{"compound": "H-terminated Ge(110) (one H per surface Ge atom)", "system": "etch step (*Ge)(*GeH)2GeH + NH3(g) → (*GeH)2GeH(NH2) + *GeH (NH3 breaking the Ge-Ge back bond), 1.36 nm² cell", "method": "transition-state theory on RPBE//r²SCAN+rVV10", "remark": "r2SCAN+rVV10 missed its lab check on barriers", "base-10 logarithm of the reaction rate in s⁻¹ per unoccupied site, starting from the gaseous reactant at 1 Torr and 25 °C": -22.3, "base-10 logarithm of the reaction rate in s⁻¹ per unoccupied site, starting from the gaseous reactant at 1 Torr and 250 °C": -11.7, "base-10 logarithm of the reaction rate in s⁻¹ per unoccupied site, starting from the gaseous reactant at 1 Torr and 600 °C": -5.9}
{"compound": "α-cristobalite SiO2(101) surface with a single-silanol density of 4.9 nm⁻²", "system": "reaction O-Cu(acac)* + H2 → O-CuH* + Hacac (co-reactant's ligand exchange; following O-H* + Cu(acac)2 → O-Cu(acac)* + Hacac; the grafted Cu is bonded to one O of the surface), 1.63 nm² cell", "method": "transition-state theory on RPBE//r²SCAN+rVV10", "remark": "r2SCAN+rVV10 missed its lab check on barriers", "log₁₀ of the rate of crossing the barrier from the gas, per free site, in s⁻¹, at p = 1 Torr and T = 100 °C": -17.2, "log₁₀ of the rate of crossing the barrier from the gas, per free site, in s⁻¹, at p = 1 Torr and T = 200 °C": -12.9, "log₁₀ of the rate of crossing the barrier from the gas, per free site, in s⁻¹, at p = 1 Torr and T = 300 °C": -10.0, "log₁₀ of the rate of crossing the barrier from the gas, per free site, in s⁻¹, at p = 1 Torr and T = 400 °C": -8.1}